DFT results

orthorhombic InAlPSb [P2221, no. 17]
functional: PBEsol
remark: doubtful: the gap is so narrow that the bands may be inverted
hole mass (harmonic mean over directions): 0.111 m_e

tetragonal BaMg6Al2 [P4/mmm, no. 123]
functional: OFR2
formation energy: -0.10 eV/atom

monoclinic Sr2SnO2Se2 [C2/m, no. 12]
functional: PBEsol
static dielectric constant: 18.0

CaBi2O6 [P-31m]
functional: r2SCAN
density: 6.894 g/cm³
mean distance to the nearest neighbour: 2.150 Å
lattice constant a: 5.549 Å
lattice constant c: 5.004 Å
mean distance from the Ca site to its 6 nearest neighbours: 2.414 Å

stranskiite (CuZn2As2O8)
functional: PBEsol
remark: without LO-TO splitting
highest zone-center phonon frequency: 840 cm-1

Li2ZnSnSTe3 [Cm]
functional: PBEsol
lowest optical phonon at the zone centre (negative if imaginary): 47.44 cm⁻¹

orthorhombic La3In2 [Immm, no. 71], under biaxial strain of -1.2% in the (010) plane
functional: WC
calculated band gap: 0.00 eV

Ru5Ni [P-6m2]
functional: r2SCAN
lowest optical phonon at the zone centre (negative if imaginary): 81.61 cm⁻¹

rhombohedral In3Ga2As4Sb [R3m, no. 160], under 4.5 GPa
functional: r2SCAN
volume: 25.7 Å³/atom

MgCd2SeSTe [Cm], +3% biaxial strain in the (001) plane
functional: PET-OMat-S+D3(BJ) (machine-learned potential)
lowest optical phonon at the zone centre (negative if imaginary): 45.41 cm⁻¹

orthorhombic Bi2SO6 [Ccce, no. 68]
functional: r²SCAN+D4
lowest optical phonon at the zone centre (negative if imaginary): -25.79 cm⁻¹
mean electronic relative permittivity: 4.795
long-wavelength refractive index (mean over directions): 2.190

monoclinic ordered Ge0.25Si0.75 [P2/m, no. 10]
functional: PBEsol
shear modulus (Hill average): 59.23 GPa
Young's modulus (Hill average): 145.0 GPa
Poisson's ratio (Hill average): 0.224
Vickers hardness (empirical estimate): 8.944 GPa
longitudinal speed of sound in a polycrystal: 7.268 km/s

orthorhombic Ta2O5 [Pbam, no. 55]
functional: LDA
formation energy: -3.05 eV/atom
measured: Ta2O5 (phase not stated): formation enthalpy = -486 kcal/mol (298 K)

tetragonal Ni3Si [I4/mmm, no. 139]
functional: AM05
volume: 10.4 Å³/atom

tetragonal BaPt2Al2 [I4/mmm, no. 139]
functional: r2SCAN
density: 8.917 g/cm³
mean distance to the nearest neighbour: 2.697 Å
lattice constant a: 4.241 Å
lattice constant c: 12.04 Å
mean distance from the Al site to its 4 nearest neighbours: 2.514 Å

Li2SnO3 [Cmmm], +2.4% uniaxial strain along [100]
functional: LDA
energy relative to the unstrained cell: 4.428 meV/atom
uniaxial stress, positive in tension: 5.513 GPa

TiAgZnCd [P4mm]
functional: HSE06
calculated band gap: 0.00 eV

monoclinic In4Al3P6Sb [Cm, no. 8], [001], [010] shear strain component = +3%
functional: r2SCAN
remark: without LO-TO splitting
highest zone-center phonon frequency: 430 cm-1

hexagonal TiVInC [P63mc, no. 186]
functional: LAK
density of states within about 0.2 eV of the Fermi level: 0.640 states/eV per atom

orthorhombic LiBiTi2O6 [Pmm2, no. 25]
functional: r2SCAN
remark: doubtful
mean electron effective mass: 1.36 m_e

SnB2O3H2 [P31m]
functional: LDA
calculated band gap: 2.47 eV

orthorhombic PtGe2 [Pnnm, no. 58]
functional: HSE06
density of states within about 0.2 eV of the Fermi level: 0.270 states/eV per atom

tetragonal ordered Ba0.8Ca0.2S [I4/mmm, no. 139]
functional: PET-OMat-S+D3(BJ) (machine-learned potential)
remark: without LO-TO splitting
highest zone-center phonon frequency: 292 cm-1

InAsO3 [R3m]
functional: PET-MAD-S 1.6 (machine-learned potential)
lowest optical phonon at the zone centre (negative if imaginary): 136.2 cm⁻¹